Simulation summary

r²SCAN run on amorphous In-Ga-Zn oxide (In:Ga:Zn = 2:1:3), O atom (bonded to 4 Zn at 1.96 to 2.03 Å), defect-free, quenched sample 4 (remark: such values missed their lab check; a learned potential made the glass) finished: ¹⁷O quadrupolar coupling constant C_Q = 3.52 MHz, asymmetry ηQ of the quadrupole coupling tensor = 0.50
LAK on r2SCAN geometries run on amorphous In-Zn mixed oxide with a molar In-to-Zn ratio of 1:5, O atom (bonded to 1 In and 3 Zn; 3.42 Å from the defect) at interstitial H (charge -1; as a hydroxyl; nearest metals Zn at 2.4 Å, Zn at 2.4 Å, In at 2.6 Å, Zn at 2.7 Å and In at 2.9 Å) (remark: such values missed their lab check; a learned potential made the glass; it may ionize in a larger cell; metals trap two of the electrons, and in HSE06 such forms are almost never as stable as charge +1) finished: ¹⁷O quadrupolar coupling constant C_Q = -2.59 MHz
HSE06 on r2SCAN geometries run on amorphous Ga-Zn mixed oxide with a molar Ga-to-Zn ratio of 1:5, O atom (bonded to 4 Zn; 3.54 Å from the defect) at an O vacancy holding one H (charge -1; as H on metal; the missing O was bonded to 4 Zn; nearest metals Zn at 1.6 Å, Zn at 1.7 Å, Zn at 1.7 Å, Zn at 2.2 Å and Zn at 3.5 Å) (remark: such values missed their lab check; a learned potential made the glass; metals trap two of the electrons, and in HSE06 such forms are almost never as stable as charge +1) finished: ¹⁷O quadrupolar coupling constant C_Q = -3.20 MHz
HSE06 on r2SCAN geometries run on amorphous In-Ga mixed oxide with a molar In-to-Ga ratio of 1:5, O atom (bonded to 3 Ga; 3.36 Å from the defect) at an O vacancy (charge 0; the missing O was bonded to 1 In and 2 Ga; nearest metals In at 1.8 Å, Ga at 1.8 Å, Ga at 3.0 Å, Ga at 3.1 Å and Ga at 3.5 Å) (remark: such values missed their lab check; a learned potential made the glass) finished: ¹⁷O quadrupolar coupling constant C_Q = 6.09 MHz
HSE06 on r2SCAN geometries run on amorphous indium gallium zinc oxide with an atomic ratio of In:Ga:Zn = 5:1:6, O atom (bonded to 2 In and 2 Zn; 3.11 Å from the defect) at an O vacancy (charge 0; the missing O was bonded to 2 In and 2 Zn; nearest metals In at 1.8 Å, In at 1.9 Å, Zn at 2.0 Å, Zn at 2.6 Å and Ga at 3.7 Å) (remark: such values missed their lab check; a learned potential made the glass) finished: ¹⁷O quadrupolar coupling constant C_Q = 2.35 MHz
r²SCAN run on amorphous indium gallium zinc oxide with an atomic ratio of In:Ga:Zn = 4:1:1, O atom (bonded to 3 In and 1 Zn at 2.11 to 2.18 Å), quenched structure 7, no defects (remark: such values missed their lab check; a learned potential made the glass) finished: ¹⁷O quadrupolar coupling constant C_Q = -1.59 MHz, asymmetry ηQ of the quadrupole coupling tensor = 0.33
HSE06 on r2SCAN geometries run on amorphous In-Ga-Zn oxide (In:Ga:Zn = 1:2:1), O atom (bonded to 1 In, 1 Ga and 1 Zn; 2.83 Å from the defect) at an O vacancy holding two H (charge 0; as two H on metals; the missing O was bonded to 1 In, 1 Ga and 1 Zn; nearest metals Zn at 1.8 Å, Ga at 2.1 Å, In at 2.6 Å, Ga at 3.1 Å and Ga at 3.2 Å) (remark: such values missed their lab check; a learned potential made the glass) finished: ¹⁷O quadrupolar coupling constant C_Q = 6.13 MHz
HSE06 on r2SCAN geometries run on amorphous indium gallium zinc oxide with an atomic ratio of In:Ga:Zn = 2:3:1, O atom (bonded to 1 In, 1 Ga and 1 Zn; 2.90 Å from the defect) at interstitial H (charge +1; as a hydroxyl; nearest metals Ga at 2.5 Å, Zn at 2.6 Å, Zn at 2.8 Å, In at 2.9 Å and In at 2.9 Å) (remark: such values missed their lab check; a learned potential made the glass) finished: ¹⁷O quadrupolar coupling constant C_Q = 4.24 MHz
LAK on r2SCAN geometries run on amorphous Ga-Zn mixed oxide with a molar Ga-to-Zn ratio of 1:1, O atom (bonded to 2 Ga and 1 Zn; 3.95 Å from the defect) at interstitial H (charge -1; as a hydroxyl; nearest metals Zn at 2.4 Å, Ga at 2.5 Å, Ga at 2.6 Å, Zn at 2.7 Å and Ga at 3.0 Å) (remark: such values missed their lab check; a learned potential made the glass; metals trap two of the electrons; includes a lasting rearrangement of the glass) finished: ¹⁷O quadrupolar coupling constant C_Q = -5.32 MHz
r²SCAN run on amorphous indium gallium zinc oxide with an atomic ratio of In:Ga:Zn = 1:4:1, O atom (bonded to 2 Ga and 1 Zn at 1.79 to 1.97 Å), quenched structure 6, no defects (remark: such values missed their lab check; a learned potential made the glass; the sign means little, as η is near 1) finished: ¹⁷O quadrupolar coupling constant C_Q = 3.89 MHz, asymmetry ηQ of the quadrupole coupling tensor = 0.99
HSE06 on r2SCAN geometries run on amorphous indium gallium zinc oxide with an atomic ratio of In:Ga:Zn = 2:1:2, O atom (bonded to 1 In, 1 Ga and 1 Zn; 3.17 Å from the defect) at interstitial H (charge +1; as a hydroxyl; nearest metals Zn at 2.4 Å, Zn at 2.5 Å, Zn at 2.5 Å, In at 2.6 Å and In at 3.0 Å) (remark: such values missed their lab check; a learned potential made the glass; includes a lasting rearrangement of the glass) finished: ¹⁷O quadrupolar coupling constant C_Q = -4.78 MHz
r²SCAN run on a-InGaZnO4 at a low density of 4.75 g/cm³, O atom (bonded to 3 In and 1 Ga; to 3 In without the defect; 3.36 Å from the defect) at interstitial H (charge -1; as a hydroxyl; nearest metals Zn at 2.6 Å, Zn at 2.7 Å, In at 3.0 Å, Ga at 3.5 Å and In at 3.8 Å) (remark: such values missed their lab check; a learned potential made the glass; the structure isn't a minimum in HSE06; metals trap two of the electrons, and in HSE06 such forms are almost never as stable as charge +1; includes a lasting rearrangement of the glass) finished: ¹⁷O quadrupolar coupling constant C_Q = 4.78 MHz, asymmetry ηQ of the quadrupole coupling tensor = 0.31